Calculated properties

Formula & Symmetry & System & Functional & Remark & Result \\
\hline
Si$_2$Zr & Cmcm, #63 & Cl trapped at a vacancy of Si, energetically most favorable Si site, Cl adjacent to 10 Si and 4 Zr, including the cost of creating the vacancy, HCl as Cl source with H$_2$ as by-product, elemental Si reference & RPBE on rescaled r2SCAN geometries & not checked against measurements & energy of solution ΔE$_{sol}$ (ZPE not included) 2.43 eV; heat of solution with the ZPE correction calculated in r2SCAN 2.41 eV \\
cubic O$_3$Y$_2$ & - & F$_\text{O}$–V$_\text{O}$ pair, lowest-energy structure on the migration pathway & DFT-r2SCAN & the pair may not be bound; a rival form or path lies close; not checked against measurements & lowest principal value of the force dipole tensor at defect charge q = +3, Fermi level at the top of the valence band (positive when it dilates the crystal) 1.8 eV; median eigenvalue of P$_{ij}$ for q = +3 and E$_F$ = E$_v$ (positive = lattice expansion) 5.5 eV; largest principal value of the elastic dipole tensor in charge state +3 with the Fermi level at the VBM (positive for lattice expansion) 7.0 eV \\
surface reaction AlClI$_3$* → AlClI$_2$* + I* over η2-CuAl(001) (Al/Cu termination, b < c < a setting) & - & - & r2SCAN+rVV10//rev-vdW-DF2 & this method puts whole depositions too far uphill & reaction energy for separately adsorbed reactants and products -0.20 eV \\
amorphous-phase Ga$_2$O$_3$ & - & Ga atom (bonded to 4 O; 2.85 Å from the defect) at interstitial H (charge -1; as H on metal; nearest metals Ga at 1.5 Å, Ga at 2.5 Å, Ga at 2.8 Å, Ga at 3.2 Å and Ga at 3.4 Å) & DFT-r2SCAN & such values missed their lab check; a learned potential made the glass; usually not the lowest form at this charge & C_Q(⁷¹Ga) 32.6 MHz; quadrupolar asymmetry 0.43 \\
bare Al(111) & - & surface Al atom (bonded to H and 7 Al; 0.2 Å above the adsorbate-free surface's top heavy atom) beside the adsorbed product of the step H2O → OH* + H* (H2O dissociates at a bond to H), coverage 0.91 per nm² & RPBE ΔSCF on r2SCAN+rVV10 geometries & its lab check passed, but had no case like this; the product may have lower forms & Al 2p3/2 binding energy (referenced to the Fermi level, calibrated to one measured line) 72.62 eV; Al 2p3/2 BE shift from the substrate signal -0.02 eV \\
In-Ga-Zn oxide (amorphous, 3:2:1 metal atomic ratio) & - & O atom (bonded to 1 In and 2 Ga; 2.73 Å from the defect) at an O vacancy (charge +2; the missing O was bonded to 2 In, 1 Ga and 1 Zn; nearest metals In at 2.5 Å, Zn at 2.5 Å, In at 2.6 Å, Ga at 3.1 Å and Ga at 3.1 Å) & HSE06 on r2SCAN geometries & such values missed their lab check; a learned potential made the glass & C_Q (e²qQ/h) of ¹⁷O 4.42 MHz \\
OH-terminated amorphous SiO$_2$ (4.1 OH nm⁻²) & - & reaction O-H* + O-La(C5H5)2* → (O)2La(C5H5)* + CpH (later ligand exchange; following O-H* + LaCp3 → O-La(C5H5)2* + CpH; the grafted La is bonded to one O and two OH of the surface), cell area 1.45 nm² & rev-vdW-DF2//r2SCAN+rVV10 & r2SCAN+rVV10 missed its lab check on barriers; a higher saddle may lie on the way; one patch of a glass that a learned potential made & E$_a$ 0.77 eV; back-reaction barrier from the surface-bound products 0.82 eV; maximum rise in energy from any state to a later one on the full reaction and desorption profile 0.78 eV \\
In-Ga-Zn oxide (amorphous, 2:1:3 metal atomic ratio) & - & In atom (bonded to 5 O; to 6 O without the defect; 2.60 Å from the defect) at an O vacancy holding one H (charge -1; as H on metal; the missing O was bonded to 3 In; nearest metals In at 2.1 Å, In at 2.6 Å, In at 2.6 Å, Ga at 2.6 Å and Ga at 3.1 Å) & DFT-r2SCAN & such values missed their lab check, which had only other elements; a learned potential made the glass; the structure isn't a minimum in HSE06; it may ionize in a larger cell; metals trap two of the electrons, and in HSE06 such forms are almost never as stable as charge +1 & ¹¹⁵In quadrupolar coupling constant C_Q 280 MHz; quadrupolar asymmetry 0.43 \\
Al$_4$AsSb$_3$ & P$\bar{4}$3m, #215 & Te$_\text{As}$, ordered alloy & r2SCAN+rVV10 with HSE06 band edges + a hydrogenic model with r2SCAN's band mass & spin-orbit coupling matters here, and is left out; this method missed its lab check & (0/+) charge transition level above the VBM 1.40 eV; donor ionization energy (0/+) 0.02 eV \\
2H-MoS$_2$ & P6$_3$/mmc, #194 & Nb$_\text{Mo}$–H$_\text{i}$ pair, 2H polytype, at the measured lattice, charge 0, atom: S with 2 Mo at 2.41 Å and 1 Nb at 2.43 Å, 2.4 Å from the defect & DFT-r2SCAN & - & ground-state Bader charge of S -0.69 e; shift in the QTAIM atomic charge of S from its value in the defect-free crystal -0.07 e \\
monoclinic O$_2$Zr & - & Sc$_\text{Zr}$–H$_\text{i}$ pair, charge +1, spin 1/2, about C1 symmetry, nucleus: H with 1 O at 0.98 Å and 1 Sc at 2.28 Å, part of the defect, 2.66 Å from the atom with the most spin & PBEsol on HSE06 geometries & a lower, rearranged state exists & isotropic hyperfine constant a of the ¹H nucleus 0.22 MHz; ¹H anisotropic hyperfine constant b (A∥ = a + 2b) 1.88 MHz; Voronoi atomic spin population ρ -0.001 electrons \\
a-GaZnO (Ga:Zn = 5:1) & - & O atom (bonded to 3 Ga at 1.83 to 2.09 Å), defect-free, melt-quenched sample 8 & LAK on r2SCAN geometries & such values missed their lab check; a learned potential made the glass & C_Q (e²qQ/h) of ¹⁷O 4.64 MHz \\
Ru$_{35}$Ta$_{65}$ in amorphous form & - & quenched from the melt, no thermal motion & r2SCAN + Kubo-Greenwood on PBEsol geometries & this method missed its lab check on glasses; a learned potential made the glass & residual resistivity 139 μΩ cm \\
CHF$_3$(ads) on clean Cu(100) & - & adsorbed without dissociation, 0.99/nm² & r2SCAN+rVV10 & - & deformation energy of the substrate 0.00 eV; molecular deformation energy on adsorption 0.00 eV; adsorbate-surface interaction energy relative to the deformed fragments -0.25 eV; E$_{ads}$,nl (nonlocal dispersion part of the adsorption energy) -0.16 eV; change in zero-point energy upon adsorption 0.00 eV; highest adsorbate harmonic frequency 3071 cm-1 \\
In-Ga-Zn oxide (amorphous, 1:3:6 metal atomic ratio) & - & Ga atom (bonded to 4 O; 3.50 Å from the defect) at an O vacancy (charge +2; the missing O was bonded to 1 In and 3 Zn; nearest metals Zn at 2.0 Å, Zn at 2.0 Å, In at 2.4 Å, Zn at 2.5 Å and Zn at 2.9 Å) & DFT-r2SCAN & not checked against measurements; a learned potential made the glass; without the cell's charged background, about 0.2 eV higher per unit of positive charge; with the core hole its sign may differ & initial-state Ga 1s core-level binding energy shift relative to the Ga average in the defect-free film -0.10 eV; initial-state gallium 1s core-electron binding energy minus that of the same atom without the defect 0.08 eV \\
In-Ga-Zn oxide (amorphous, 10:1:1 metal atomic ratio) & - & In atom (bonded to 5 O at 2.06 to 2.29 Å), defect-free, melt-quenched sample 5 & r2SCAN with semicore states & such values missed their lab check, which had only other elements; a learned potential made the glass & ¹¹⁵In quadrupolar coupling constant C_Q 267 MHz \\
tetragonal SrTiO3 & I4/mcm & Re on Ti's site, net spin 0 μB at charge +3 and 1 μB at charge +2 & DFT-r2SCAN & depends on the cell's size; may include a distortion of the host itself; such values missed their lab check & emission linewidth at 0 K for hole capture by the +2 charge state 0.52 eV \\
4H-CSi & - & Cl$_\text{C}$–P$_\text{C}$ pair, 4H polytype, charge -1, spin 1/2, on the hexagonal site of C and the quasi-cubic site of C, about C1 symmetry, nucleus: Si with 3 C at 1.83 to 1.84 Å and 1 Cl at 2.38 Å, with the most spin & r2SCAN on HSE06 geometries & probably depends on the cell's size & Voronoi atomic spin population ρ 0.270 electrons \\
antipolar orthorhombic (Pbca) ZrO2 with La on 12.5% of the cation sites and compensating vacancies on 3.12% of the O sites & - & clamped to the polar phase's (001) plane at -2% biaxial strain, in its own lowest orientation, one quasi-random Zr28La4O62 cell & DFT-r2SCAN & not checked against measurements & minimum pseudocubic lattice parameter 5.047 Å; b$_{pc}$ (a$_{pc}$ ≤ b$_{pc}$ ≤ c$_{pc}$) 5.190 Å; max(a$_{pc}$, b$_{pc}$, c$_{pc}$) 5.339 Å \\
polar orthorhombic (Pca21) HfO$_2$ with La on 6.25% of the cation sites and compensating vacancies on 1.56% of the O sites & - & (001) thin film, in-plane biaxial strain 0%, one Hf$_{30}$La$_2$O$_{63}$ quasirandom supercell, homogeneous ferroelectric switching with the path passing through the tetragonal polymorph & DFT-r2SCAN & not checked against measurements; the tetragonal structure is distorted & polarization switching barrier 67.6 meV per formula unit; energy difference between the reversed and initial states at fixed dopant positions 45.0 meV per formula unit; P$_s$ = ΔP/2 along the c axis 45.7 μC/cm² \\
adsorbate-free NiAl(110) & - & ordered monolayer of the amine C10H6F17N (R-NH2 → RNH2*, R = 1H,1H,2H,2H-perfluorodecyl), 2-molecule cell, 2.47 molecules/nm² & optB88-vdW on rev-vdW-DF2 geometries & not checked against measurements; noisy by about 0.05 eV & WF of the uncoated surface 4.88 eV \\
polar orthorhombic (Pca21) HfO2 with Mg on 6.25% of the cation sites and W on 6.25% of the cation sites & - & stress-free, one quasi-random Hf28Mg2W2O64 cell, uniform polarization reversal through the tetragonal structure & HSE06 on r2SCAN+rVV10 geometries & the tetragonal structure is distorted & theoretical E$_{gap}$ (at the transition state) 4.12 eV \\
HfO$_4$Zr & Pc, #7 & Ga$_\text{Hf}$–Si$_\text{Hf}$ pair, polar orthorhombic phase, Hf and Zr in alternate (001) planes, charge -1, C1 symmetry, local vibrational mode: the 2nd highest of 3, mainly a stretch of O-Si & RPBE at r2SCAN's lattice & its lab check passed, but had no case like this & harmonic frequency ω 853 cm-1 \\
otherwise unpassivated InAs(110) surface & - & reaction Cl* + H* → HCl(g) (recombinative desorption) at two bonded surface atoms (In-Cl and As-H), 1.57 nm² supercell & ωB97M-V//r2SCAN+rVV10 & not checked against measurements & overall reaction energy, products separated 1.26 eV; reaction energy ΔE before by-product desorption, products adsorbed 0.92 eV; E$_{des}$ of the gaseous product 0.35 eV \\